Ba2TaO4 (C2/m) | r2SCAN+rVV10 | shortest Ta–O distance: 1.97 Å | shortest Ba–O distance: 2.83 Å